Calculated properties

mTASK run on MnPd4Pt (C2/m, monoclinic), +1% biaxial strain in the (001) plane finished: density of states within about 0.4 eV of the Fermi level = 0.900 states/eV per atom, largest spin moment on one atom = 4.429 μB
HSE06 run on Ta4TiC5 (R-3m, rhombohedral) finished: formation energy = -0.82 eV/atom